{"compound": "3C-SiC", "space_group": "F-43m", "system": "C vacancy paired with a N substitutional on C, 3C polytype, charge 0, spin 1/2, about Cs symmetry, nucleus: Si with 2 C at 2.01 to 2.02 Å and 3 Si at 2.37 to 2.64 Å, 2.63 Å from the atom with the most spin", "method": "DD-PBE0 on HSE06 geometries", "spin density integrated over the atom's Voronoi cell [electrons]": 0.109}
{"compound": "baddeleyite-type HfO2", "system": "Co substitutional on Hf, charge 0, spin 5/2, about C1 symmetry, nucleus: Hf with 7 O at 2.04 to 2.24 Å, 3.78 Å from the atom with the most spin", "method": "DD-PBE0 on HSE06 geometries", "remark": "a lower, rearranged state exists", "spin density integrated over the atom's Voronoi cell [electrons]": 0.009}
{"compound": "c-Si", "system": "Cd at a substitutional site, charge +1, spin 3/2, about Td symmetry, nucleus: Si with 4 Si at 2.35 to 2.36 Å, 9.73 Å from the atom with the most spin, mean of 12 alike", "method": "r2SCAN on HSE06 geometries", "spin density integrated over the atom's Voronoi cell [electrons]": 0.011}
{"compound": "β-Si3N4", "system": "N self-interstitial, charge 0, spin 1/2, about Cs symmetry, nucleus: Si with 5 N at 1.74 to 1.83 Å, 1.83 Å from the atom with the most spin", "method": "DD-PBE0 on HSE06 geometries", "spin density integrated over the atom's Voronoi cell [electrons]": -0.001}
{"compound": "alpha-quartz SiO2", "space_group": "P3221", "system": "Cr on Si's site, charge -1, spin 3/2, about C2 symmetry, nucleus: Si with 4 O at 1.58 to 1.63 Å, 3.16 Å from the atom with the most spin, mean of 2 alike", "method": "PBEsol on HSE06 geometries", "spin density integrated over the atom's Voronoi cell [electrons]": 0.011}
{"compound": "zinc blende SiGe", "system": "Si vacancy paired with a Ge vacancy, an ordered alloy, charge +1, spin 1/2, about Cs symmetry, nucleus: Si with 4 Ge at 2.39 to 2.42 Å, 3.94 Å from the atom with the most spin, mean of 2 alike", "method": "HSE", "spin density integrated over the atom's Voronoi cell [electrons]": 0.026, "local s-channel spin population (PAW-sphere projection) [electrons]": 0.003, "l = 1 component of the spin population in the atom's PAW sphere [electrons]": 0.009, "d-orbital spin population in the atom's PAW sphere [electrons]": 0.001}
{"compound": "monoclinic ZrO2", "space_group": "P21/c", "system": "interstitial H next to interstitial H, charge -1, spin 1/2, about C1 symmetry, nucleus: Zr with 7 O at 2.11 to 2.29 Å and 1 H at 2.40 Å, with the most spin", "method": "r2SCAN on HSE06 geometries", "remark": "this charge is never the stable one", "spin density integrated over the atom's Voronoi cell [electrons]": 0.347}
{"compound": "bixbyite In2O3", "space_group": "Ia-3", "system": "interstitial F next to interstitial H, charge +1, spin 1/2, about C1 symmetry, nucleus: F with 3 In at 2.14 to 2.40 Å and 1 O at 2.43 Å, part of the defect, 4.72 Å from the atom with the most spin", "method": "PBEsol on HSE06 geometries", "remark": "the defect's images may have set the spin's place", "spin density integrated over the atom's Voronoi cell [electrons]": 0.024}